{"formula": "Co1 K2 Ni2 O6", "sg": "C2/m, monoclinic", "xc": "HSE06", "computed E_g [eV]": 2.2}